With PBE0-D3(BJ)/SMD//B3LYP-D4, we obtain for the aqueous cleavage of the Si-C bond of Si(OH)3-C≡CH (a cluster model of a low-k film, as made or after a plasma) by acid hydrolysis with H3O⁺ (microsolvated by 3 extra waters, 1 mol/L etchant, associative route) (remark: this method missed its lab check; the change with temperature is unreliable; probably too high, as the hydronium must stay beside the bond) a log10 of the Eyring rate per bond in s⁻¹ (80 °C, 1 mol/L of etchant) of -10.1 and a log10 of the Eyring rate per bond in s⁻¹ (160 °C, 1 mol/L of etchant) of -7.8.
Calculations on a substitutional Er dopant in diamond cubic elemental silicon (Fd-3m) with r2SCAN with HSE06 band edges (remark: not converged with the cell's size; a charge may not be stable; unreliable, as a larger cell changes the relaxation energy greatly; this method missed its lab check on levels) yield a mean phonon energy (hole capture at charge -1) of 24 meV.
Calculations on the gas-phase reaction Ni(MeCp)2 → Ni(MeCp) + MeCp with a collision-limit estimate on PBE0-D3(BJ) (remark: not checked against measurements) yield a log10 of an upper bound on the high-pressure rate constant in s⁻¹ (200 °C) of -17.6, a log10 of an upper bound on the high-pressure rate constant in s⁻¹ (300 °C) of -11.1 and a log10 of an upper bound on the high-pressure rate constant in s⁻¹ (400 °C) of -6.4.
With rev-vdW-DF2//r2SCAN+rVV10, we obtain for the reaction MoCl5 → MoCl4* + Cl* on amorphous SiO2 with a surface F density of 4.1 nm⁻² (surface cell area 1.45 nm²) (remark: r2SCAN+rVV10 missed its lab check on barriers; one patch of a glass that a learned potential made; the slab has a lower form) an activation barrier (from the adsorbed state) of 2.60 eV and a transition-state energy (relative to the separated reactants) of 2.08 eV.
Calculations on the first-formed intermediate in the aqueous reaction of HCl with the GaP model cluster Ga(OH)2(H2O)-PH2 that cleaves the gallium–phosphorus bond (3 further explicit waters, etchant at 1 mol/L, its parts already together, a path on which the metal first binds the new group; at this point: with the bond whole and a new group other than water on the metal) with ωB97M-V/SMD//B3LYP-D4 yield a Ga-P Wiberg bond order (bond to the leaving group) of 0.95, an intrinsic atomic orbital charge on the central Ga of 0.95 e, an intrinsic atomic orbital charge on the leaving P of -0.21 e and a Ga-Cl Wiberg bond order (new bond) of 0.80.
Calculations on rutile-structured TiO2 with 2 yttrium substituted for titanium and 1 missing oxygen atom per 8 formula units (lowest-energy configuration found, (001) film under +2% biaxial strain, space group Imm2, ideal rutile axes with a ≤ b) with DFT (LDA) (remark: not checked against measurements; undoped rutile TiO2 comes out much too soft; includes local shifts around the defects) yield a mean polar displacement of Ti along a of 0.075 Å, a mean polar displacement of Ti along b of 0.075 Å, a mean polar displacement of Ti along c of 0.000 Å and an ionic polarization from formal charges of 7.7 μC/cm².
Calculations on the gas-phase reaction Al(iPr-amd)I2 → Al(CH3)I2 + CH3CH(CH3)NC(CH3)NCHCH3 (iPr-amd: N,N'-diisopropylacetamidinate) with CCSD(T)//PBE0-D3(BJ) (remark: not checked against measurements) yield a reaction enthalpy at 298 K of 288.8 kJ/mol.
With DFT-HSE06, we obtain for a Cu substitutional on Hf in monoclinic hafnium zirconate (Pc) (polar orthorhombic phase, Hf and Zr in alternate (001) planes, charge 0, spin 3/2, about C1 symmetry, nucleus: Zr with 7 O at 2.03 to 2.29 Å, 3.62 Å from the atom with the most spin) (remark: a lower, rearranged state exists) a net spin on the atom (in its Voronoi cell) of 0.004 electrons, a net s spin on the atom (in its PAW sphere) of 0.001 electrons, a net p spin on the atom (in its PAW sphere) of 0.001 electrons and a net d spin on the atom (in its PAW sphere) of 0.002 electrons.
Calculations on gaseous PdO2⁻ (doublet, anion of: palladium dioxide) with ωB97M-V//ωB97X-D3(BJ) (remark: a ground state's spin is unsure; spin-contaminated) yield an electronic energy of the quartet relative to the doublet of 0.05 eV.
Calculations on an N atom (bonded to 3 Rh of the surface) of reacted NF3 (split into N (on Rh) and 3 × F (on Rh)) on adsorbate-free Rh (111) facet (areal coverage of 1.01 per square nanometer) with RPBE ΔSCF on r2SCAN+rVV10 geometries (remark: not checked against measurements; other products may be lower) yield a core-level N 1s binding-energy shift (relative to N bonded to 3 F in gaseous NF3, after adding the adsorbate-free surface's work function) of -11.48 eV.
With LAK + Boltzmann transport, we obtain for Al3Lu(111) (L1_2, Cu3Au prototype) with one Cl* adsorbate per cell (cell cross-section parallel to the surface: 120 Å²) (remark: the same calculation in r2SCAN missed its lab check on pure metals) a diffuseness 1 - p of electron scattering (share of drift momentum lost, 0 if specular) of 0.665, an added resistivity times thickness per surface of a thick film of 14.69 μΩ cm nm, a diffuse-scattering cross-section per defect of 2.6 Å² and a rise in resistivity times thickness over the clean surface's, scaled to one defect per nm² of 0.57 μΩ cm nm.
With r2SCAN+rVV10, we obtain for a neutral O atom on N's site in clean (10-10) face of GaN (1.32 nm² supercell) (remark: this method missed its lab check; the dopant has lost some of that site's bonds; the reference has a trapped carrier, so it depends on that one's depth) a segregation energy from the sixth atomic layer to the third atomic layer (negative if favourable) of -0.66 eV.
Calculations on Zr on Hf's site next to interstitial H in monoclinic HfO2 (P21/c) (net spin 1 μB at charge 0 and 0 μB at charge -1, in a metastable form at charge 0) with DD-r2SCAN + one-dimensional multiphonon theory with HSE06 coupling (remark: one charge is never the lowest (negative U); the host also self-traps holes; other routes probably dominate; near or past the s-wave limit, so it only shows fast capture; depends on where the coupling is taken; such values missed their lab check badly, and real capture can be far faster) yield a direct multiphonon capture cross-section at 300 K (hole capture at charge -1) of 7.6e-18 cm².
Calculations on MoO2Cl2 adsorbed on a full inhibitor layer of benzoic acid (bound by PhCOOH + NH2* → C7H5O2* + NH3; 4.3 per nm²) on amorphous Si3N4 with 4.3 NH2 and 4.3 NH per nm² (1.16 nm² cell) with r2SCAN+rVV10 (remark: not checked against measurements; one patch of a glass that a learned potential made; the slab has a lower form) yield a molecular adsorption energy (negative if bound) of -0.42 eV.
With RPBE at r2SCAN's lattice, we obtain for O on C's site next to interstitial H in 4H-SiC (P63mc) (4H polytype, charge -1, C1 symmetry) a mean distance from H to 2 Si neighbours (for the defect's H) of 1.645 Å and a bond length O-Si (the shortest at the defect) of 1.650 Å.
With unimolecular rate theory on CCSD(T)//PBE0-D3(BJ), we obtain for gaseous SiF4 (10 Pa in 100 Pa of N2) (remark: the same calculation in ωB97M-V missed its lab check on main-group rates) a log10 of an upper bound on the total one-step unimolecular decomposition rate in s⁻¹ (100 °C) of -78.1, a log10 of an upper bound on the total one-step unimolecular decomposition rate in s⁻¹ (200 °C) of -58.1, a log10 of an upper bound on the total one-step unimolecular decomposition rate in s⁻¹ (300 °C) of -45.1 and a log10 of an upper bound on the total one-step unimolecular decomposition rate in s⁻¹ (400 °C) of -36.1.